DFT results

Task: estimate the r²SCAN result for Th2YB6C3 [#191].
Answer: reflectance at a wavelength of 450 nm 39 %, reflectance at a wavelength of 550 nm 41 %, reflectance at a wavelength of 633 nm 42 % and reflectance at a wavelength of 650 nm 41 %